Hf4TeSe3 in C2 | r2SCAN meta-GGA | volume 20.3 Å³/atom